Simulation summary

the reaction Ta(CH3)(NH3)Cl2* → Ta(CH3)Cl2* + NH3* on N-terminated ε-TaN(10-11) was studied in harmonic transition-state theory on optB88-vdW//rev-vdW-DF2 (remark: the same calculation in rev-vdW-DF2 missed its lab check on barriers; no saddle was found on the path), where its base-10 logarithm of the forward reaction rate constant in s⁻¹ at 200 °C equals 7.7, its base-10 logarithm of the forward reaction rate constant in s⁻¹ at 300 °C equals 8.7, its base-10 logarithm of the forward reaction rate constant in s⁻¹ at 400 °C equals 9.5 and its base-10 logarithm of the per-site reverse rate constant in s⁻¹ at 300 °C and unit coverages equals 2.5.